Ca5YMg6 (space group Immm, No. 71) by r2SCAN → dip position in the reflection spectrum 490 nm, reflectance at the dip minimum 51 %
Sc4AsSe3 (space group I4/mmm, No. 139) by r2SCAN → dip position in the reflection spectrum 580 nm, reflectance at the dip minimum 12 %
La2ZrIr4Ge3 (space group P-4m2, No. 115) by r2SCAN → dip position in the reflection spectrum 660 nm, reflectance at the dip minimum 41 %
Ba2AgZn3 (space group Cm) by r2SCAN → dip position in the reflection spectrum 700 nm, reflectance at the dip minimum 55 %
Ta6NbW (space group Cmmm, No. 65) by r2SCAN → dip position in the reflection spectrum 560 nm, reflectance at the dip minimum 42 %
La2AuSn3 (space group Fmmm, No. 69) by r2SCAN → dip position in the reflection spectrum 500 nm, reflectance at the dip minimum 46 %
MgZr3 (space group I4/mmm, No. 139) by r2SCAN → dip position in the reflection spectrum 440 nm, reflectance at the dip minimum 54 %
VMo5 (space group Cmmm) by r2SCAN → dip position in the reflection spectrum 400 nm, reflectance at the dip minimum 55 %
Dy3Sc2S7 (space group C2/m, No. 12) by r2SCAN → dip position in the reflection spectrum 690 nm, reflectance at the dip minimum 14 %
Ti3AuO (space group Pm-3m, No. 221) by r2SCAN → dip position in the reflection spectrum 410 nm, reflectance at the dip minimum 34 %
RbTh2Se6 (space group Immm, No. 71) by r2SCAN+rVV10 → dip position in the reflection spectrum 440 nm, reflectance at the dip minimum 22 %
CaLaGa (space group P6_3/mmc, No. 194) by r2SCAN → dip position in the reflection spectrum 720 nm, reflectance at the dip minimum 53 %
Mg2Ga4Al (space group I4/mmm) by r2SCAN → dip position in the reflection spectrum 700 nm, reflectance at the dip minimum 62 %
Ca2Sc4As3O2 (space group I4/mmm, No. 139) by r2SCAN → dip position in the reflection spectrum 600 nm, reflectance at the dip minimum 18 %
Hf2CoRh (space group P4/mmm, No. 123) by r2SCAN → dip position in the reflection spectrum 520 nm, reflectance at the dip minimum 40 %
Hf2NbTe (space group P4/mmm) by r2SCAN → dip position in the reflection spectrum 450 nm, reflectance at the dip minimum 42 %
Ba2InBiP (space group P2_1/m, No. 11) by r2SCAN+rVV10 → dip position in the reflection spectrum 660 nm, reflectance at the dip minimum 32 %
Mg2Au3Bi (space group P4/mmm, No. 123) by r2SCAN → dip position in the reflection spectrum 550 nm, reflectance at the dip minimum 66 %
Sc2MoC2 (space group C2/c, No. 15) by r2SCAN → dip position in the reflection spectrum 560 nm, reflectance at the dip minimum 33 %
Mo5Mn (space group Cmmm, No. 65) by r2SCAN → dip position in the reflection spectrum 440 nm, reflectance at the dip minimum 56 %
CsCo2P2 (space group I4/mmm, No. 139) by r2SCAN → dip position in the reflection spectrum 400 nm, reflectance at the dip minimum 30 %
ZrCuZn5 (space group P4/mmm, No. 123) by r2SCAN → dip position in the reflection spectrum 640 nm, reflectance at the dip minimum 41 %
Y4RuTe3 (space group Cmmm) by r2SCAN+rVV10 → dip position in the reflection spectrum 460 nm, reflectance at the dip minimum 31 %
Y2Ni4AgGe3 (space group P-4m2, No. 115) by r2SCAN → dip position in the reflection spectrum 410 nm, reflectance at the dip minimum 36 %